Computed values

rev-vdW-DF2 run on Ru(CH2C(CH)CH2) adsorbed on Ru/Si-terminated CsCl-type RuSi(110) finished: shortest bond from adsorbate Ru to surface Si = 2.25 Å, shortest bond from adsorbate Ru to surface Ru = 2.73 Å, shortest bond from adsorbate C to surface Ru = 2.05 Å, longest Ru-C bond length within the adsorbate = 2.18 Å, longest C-C bond length within the adsorbate = 1.49 Å